## amorphous In-Zn oxide (In:Zn = 1:3), O atom (of a hydroxyl; neighbours Zn at 1.98 Å (which has 4 O), Zn at 2.05 Å (4 O), Zn at 2.21 Å (4 O); H at 0.969 Å; 0.97 Å from the defect) at interstitial H (charge +1; as a hydroxyl; nearest metals Zn at 2.4 Å, Zn at 2.4 Å, Zn at 2.5 Å, Zn at 2.9 Å and Zn at 2.9 Å), 1 eV broadening, energy scale calibrated to ZnO's measured peak
r2SCAN with a full core hole results
remark: not checked against measurements; a learned potential made the glass
peak cross-section of the O K-edge absorption (1st of 2 peaks): 1.37 Mb
peak cross-section of the O K-edge absorption (2nd of 2 peaks): 1.03 Mb

## amorphous InGaZnO4, O atom (neighbours Ga at 1.83 Å (which has 4 O), In at 2.11 Å (6 O), In at 2.18 Å (6 O), In at 2.27 Å (6 O)), defect-free, quenched sample 5, 1 eV broadening, energy scale calibrated to ZnO's measured peak
r2SCAN with half a core hole results
remark: not checked against measurements; a learned potential made the glass
peak cross-section of the O K-edge absorption (1st of 2 peaks): 0.86 Mb
peak cross-section of the O K-edge absorption (2nd of 2 peaks): 1.19 Mb

## non-crystalline In–Ga–Zn oxide with [In]:[Ga]:[Zn] = 1:3:6, O atom (neighbours Ga at 1.82 Å (which has 4 O), Zn at 1.90 Å (4 O), Ga at 2.06 Å (5 O)), pristine structure from quench run 3, 1 eV line broadening, absolute energy scale set by the measured peak of ZnO
LAK with a full core hole on r2SCAN geometries results
remark: not checked against measurements; a learned potential made the glass
peak cross-section of the O K-edge absorption (1st of 5 peaks): 0.83 Mb
peak cross-section of the O K-edge absorption (2nd of 5 peaks): 0.93 Mb
peak cross-section of the O K-edge absorption (3rd of 5 peaks): 0.64 Mb
peak cross-section of the O K-edge absorption (4th of 5 peaks): 0.50 Mb
peak cross-section of the O K-edge absorption (5th of 5 peaks): 0.42 Mb

## non-crystalline In–Ga–Zn oxide with [In]:[Ga]:[Zn] = 2:1:1, O atom (neighbours Zn at 2.00 Å (which has 4 O), Zn at 2.05 Å (4 O), In at 2.06 Å (5 O), Zn at 2.11 Å (4 O)), pristine structure from quench run 3, 1 eV line broadening, absolute energy scale set by the measured peak of ZnO
LAK with a full core hole on r2SCAN geometries results
remark: not checked against measurements; a learned potential made the glass
peak cross-section of the O K-edge absorption (the only peak): 1.16 Mb

## amorphous In-Ga oxide (In:Ga = 3:1), O atom (neighbours In at 2.07 Å (which has 6 O), In at 2.07 Å (5 O), In at 2.11 Å (6 O)), defect-free, quenched sample 4, 1 eV broadening, energy scale calibrated to ZnO's measured peak
r2SCAN with half a core hole results
remark: not checked against measurements; a learned potential made the glass
peak cross-section of the O K-edge absorption (1st of 2 peaks): 1.18 Mb
peak cross-section of the O K-edge absorption (2nd of 2 peaks): 0.94 Mb

## non-crystalline In–Ga–Zn oxide with [In]:[Ga]:[Zn] = 4:2:3, O atom (neighbours Zn at 1.89 Å (which has 4 O), Zn at 1.96 Å (4 O), In at 2.05 Å (4 O), In at 2.62 Å (6 O); 1.84 Å from the defect) at an O vacancy (charge +2; the missing O was bonded to 2 In, 1 Ga and 1 Zn; nearest metals Zn at 2.0 Å, In at 2.2 Å, Ga at 2.3 Å, In at 2.6 Å and Zn at 3.1 Å), broadening = 1 eV, energy calibrated to expt. ZnO peak
r2SCAN with a full core hole results
remark: not checked against measurements; a learned potential made the glass
peak cross-section of the O K-edge absorption (1st of 3 peaks): 0.96 Mb
peak cross-section of the O K-edge absorption (2nd of 3 peaks): 0.97 Mb
peak cross-section of the O K-edge absorption (3rd of 3 peaks): 0.56 Mb

## non-crystalline In–Ga–Zn oxide with [In]:[Ga]:[Zn] = 2:2:1, O atom (neighbours Zn at 1.94 Å (which has 4 O), Ga at 1.98 Å (5 O), Ga at 2.00 Å (5 O), In at 2.36 Å (6 O)), pristine structure from quench run 4, 1 eV line broadening, absolute energy scale set by the measured peak of ZnO
r2SCAN with half a core hole results
remark: not checked against measurements; a learned potential made the glass
peak cross-section of the O K-edge absorption (1st of 2 peaks): 1.54 Mb
peak cross-section of the O K-edge absorption (2nd of 2 peaks): 1.47 Mb

## amorphous In-Ga-Zn oxide (In:Ga:Zn = 3:1:2), O atom (neighbours Zn at 1.90 Å (which has 4 O), In at 2.03 Å (6 O), In at 2.05 Å (6 O)), defect-free, quenched sample 4, rearranged to a lower form, 1 eV broadening, energy scale calibrated to ZnO's measured peak
LAK with a full core hole on r2SCAN geometries results
remark: not checked against measurements; a learned potential made the glass
peak cross-section of the O K-edge absorption (1st of 2 peaks): 0.96 Mb
peak cross-section of the O K-edge absorption (2nd of 2 peaks): 0.84 Mb

## non-crystalline In–Ga–Zn oxide with [In]:[Ga]:[Zn] = 4:1:1, O atom (neighbours Zn at 1.93 Å (which has 4 O), Zn at 1.94 Å (4 O), In at 2.08 Å (5 O), In at 2.37 Å (6 O)), pristine structure from quench run 1, 1 eV line broadening, absolute energy scale set by the measured peak of ZnO
LAK with a full core hole on r2SCAN geometries results
remark: not checked against measurements; a learned potential made the glass
peak cross-section of the O K-edge absorption (1st of 2 peaks): 1.01 Mb
peak cross-section of the O K-edge absorption (2nd of 2 peaks): 0.89 Mb

## amorphous In-Ga-Zn oxide (In:Ga:Zn = 1:2:1), O atom (neighbours In at 2.05 Å (which has 5 O), In at 2.11 Å (5 O), In at 2.14 Å (4 O); 3.02 Å from the defect) at an O vacancy (charge 0; the missing O was bonded to 1 In and 2 Ga; nearest metals In at 1.6 Å, Ga at 1.7 Å, Ga at 2.9 Å, In at 3.1 Å and Zn at 3.4 Å), 1 eV broadening, energy scale calibrated to ZnO's measured peak
r2SCAN with half a core hole results
remark: not checked against measurements; a learned potential made the glass; includes a lasting rearrangement of the glass
peak cross-section of the O K-edge absorption (1st of 2 peaks): 1.07 Mb
peak cross-section of the O K-edge absorption (2nd of 2 peaks): 0.85 Mb

## non-crystalline In–Ga–Zn oxide with [In]:[Ga]:[Zn] = 1:1:2, O atom (neighbours Zn at 1.90 Å (which has 3 O), Zn at 1.98 Å (4 O), Zn at 2.00 Å (4 O), In at 2.24 Å (6 O); 2.55 Å from the defect) at an O vacancy (charge +2; the missing O was bonded to 2 In and 2 Zn; nearest metals Zn at 2.1 Å, In at 2.1 Å, In at 2.5 Å, Zn at 2.7 Å and Zn at 3.3 Å), broadening = 1 eV, energy calibrated to expt. ZnO peak
r2SCAN with half a core hole results
remark: not checked against measurements; a learned potential made the glass
peak cross-section of the O K-edge absorption (1st of 3 peaks): 1.00 Mb
peak cross-section of the O K-edge absorption (2nd of 3 peaks): 0.87 Mb
peak cross-section of the O K-edge absorption (3rd of 3 peaks): 0.56 Mb

## amorphous In-Zn oxide (In:Zn = 1:1), O atom (neighbours Zn at 2.00 Å (which has 4 O), Zn at 2.06 Å (5 O), In at 2.12 Å (6 O), In at 2.36 Å (6 O)), defect-free, quenched sample 1, 1 eV broadening, energy scale calibrated to ZnO's measured peak
r2SCAN with half a core hole results
remark: not checked against measurements; a learned potential made the glass
peak cross-section of the O K-edge absorption (1st of 3 peaks): 1.20 Mb
peak cross-section of the O K-edge absorption (2nd of 3 peaks): 1.10 Mb
peak cross-section of the O K-edge absorption (3rd of 3 peaks): 0.45 Mb

## amorphous Ga2O3, O atom (neighbours Ga at 1.87 Å (which has 4 O), Ga at 1.89 Å (5 O), Ga at 2.07 Å (6 O), Ga at 2.32 Å (5 O)), pristine structure from quench run 4, 1 eV line broadening, absolute energy scale set by the measured peak of ZnO
r2SCAN with half a core hole results
remark: not checked against measurements; a learned potential made the glass
peak cross-section of the O K-edge absorption (1st of 3 peaks): 1.35 Mb
peak cross-section of the O K-edge absorption (2nd of 3 peaks): 0.85 Mb
peak cross-section of the O K-edge absorption (3rd of 3 peaks): 1.05 Mb

## non-crystalline In–Ga–Zn oxide with [In]:[Ga]:[Zn] = 10:1:1, O atom (neighbours In at 2.04 Å (which has 5 O), In at 2.07 Å (6 O), In at 2.14 Å (6 O), In at 2.45 Å (7 O)), lower-energy rearrangement of defect-free quenched sample 4, with a broadening of 1 eV, photon energies calibrated to the peak measured for ZnO
LAK with a full core hole on r2SCAN geometries results
remark: not checked against measurements; a learned potential made the glass
peak cross-section of the O K-edge absorption (1st of 3 peaks): 1.00 Mb
peak cross-section of the O K-edge absorption (2nd of 3 peaks): 0.86 Mb
peak cross-section of the O K-edge absorption (3rd of 3 peaks): 0.35 Mb

## amorphous In-Ga-Zn oxide (In:Ga:Zn = 5:1:3), mean spectrum of 8 random O atoms, defect-free, quenched sample 2, 1 eV broadening, energy scale calibrated to ZnO's measured peak
LAK with a full core hole on r2SCAN geometries results
remark: not checked against measurements; a learned potential made the glass
peak cross-section of the O K-edge absorption (1st of 2 peaks): 0.83 Mb
peak cross-section of the O K-edge absorption (2nd of 2 peaks): 0.82 Mb

## non-crystalline In–Ga–Zn oxide with [In]:[Ga]:[Zn] = 3:1:1, O atom (neighbours Ga at 1.86 Å (which has 4 O), Ga at 2.06 Å (4 O), In at 2.18 Å (6 O), In at 2.33 Å (6 O); 2.35 Å from the defect) at an O vacancy (charge 0; the missing O was bonded to 1 In and 2 Ga; nearest metals Ga at 1.6 Å, In at 1.7 Å, Ga at 2.4 Å, Zn at 2.6 Å and In at 3.4 Å), broadening = 1 eV, energy calibrated to expt. ZnO peak
r2SCAN with a full core hole results
remark: not checked against measurements; a learned potential made the glass
peak cross-section of the O K-edge absorption (1st of 2 peaks): 1.21 Mb
peak cross-section of the O K-edge absorption (2nd of 2 peaks): 1.03 Mb